{"compound": "MgB2C2", "space_group": "Pbcn", "system": "(100) surface", "method": "GGA-PBEsol", "remark": "may be polar", "surface energy γ [J/m²]": 1.58}
{"compound": "orthorhombic Mo₉Zn₇Al₂₀ (1 0 3)", "space_group": "Fmmm, orthorhombic", "method": "r²SCAN", "surface energy γ [J/m²]": 1.79}
{"compound": "hexagonal Ni₄Cu₇Ga (0001)", "space_group": "P6₃, hexagonal", "method": "r²SCAN", "surface energy γ [J/m²]": 1.46}
{"compound": "orthorhombic Cu₂AuZn₃ (1 1 2)", "space_group": "Immm, orthorhombic", "method": "r²SCAN", "surface energy γ [J/m²]": 1.22}
{"compound": "tetragonal Zr₂TiSi (1 0 1)", "space_group": "P4₂/n, tetragonal", "method": "r²SCAN", "surface energy γ [J/m²]": 1.77}
{"compound": "rhombohedral TiNbO₃ (0001)", "space_group": "R3̄, rhombohedral", "method": "r²SCAN", "surface energy γ [J/m²]": 0.99}
{"compound": "tetragonal NiGaSn (1 0 0)", "space_group": "P4/nmm, tetragonal", "system": "spin-restricted", "method": "r²SCAN", "surface energy γ [J/m²]": 0.85}
{"compound": "CsLaTe2", "space_group": "Cmcm", "system": "(010) surface", "method": "r2SCAN+rVV10", "surface energy γ [J/m²]": 0.25}
{"compound": "Mg3W2TeO12", "space_group": "P2/c", "system": "(11-3) surface", "method": "r²SCAN", "surface energy γ [J/m²]": 0.93}
{"compound": "rhombohedral Sr₃Ca₃Sc₂Ir₂O₁₂ (101̄1)", "space_group": "R32, rhombohedral", "method": "r²SCAN", "remark": "may be polar", "surface energy γ [J/m²]": 1.48}
{"compound": "LiCa6LaTi8O24", "space_group": "Pm", "system": "(001) surface", "method": "r²SCAN", "surface energy γ [J/m²]": 1.16}
{"compound": "orthorhombic K₆Bi₂O (0 1 3)", "space_group": "Amm2, orthorhombic", "method": "r2SCAN+rVV10", "surface energy γ [J/m²]": 0.31}